Calculated properties

IrSbS [Pca21, No. 29] / a calculation of effective masses (r²SCAN on HSE06's structure, without spin-orbit coupling) / mean hole mass 0.70 mₑ / hole mass in the lightest direction 0.64 mₑ / hole mass in the heaviest direction 0.86 mₑ / density-of-states mass of the holes 1.83 mₑ / holes' distance to the next band at their edge 0.27 eV / holes' least distance to the next band, among the states near their edge 0.00 eV
barium magnesium silicide Ba2Mg3Si4 [Cmcm, No. 63] / r2SCAN / volume 24 Å³ per atom
TiRh2Cu [P4/mmm] / r2SCAN / formation energy -0.6 eV per atom
Zr3GeO8(0 0 1) [I-42m, No. 121] / r2SCAN (remark: on the second side of (001), with the saddle 0.89 eV below the gas) / barrier to splitting gaseous H2O in the try's functional 0.00 eV
Ga3O3N [R-3m, No. 166] / r²SCAN+rVV10 / magnetic moment 0.0 μB per atom
Th-Ag compound Th2Ag [I4/mcm, No. 140], (3 2 1) surface plane / r²SCAN+rVV10 / surface energy 1.4 J/m²
platinum sulfide Pt5S4 [P21/c, No. 14] / r2SCAN / volume 17 Å³ per atom
magnesium zinc oxide Mg4ZnO5 [I4/m, No. 87] / r2SCAN / formation energy -2.7 eV per atom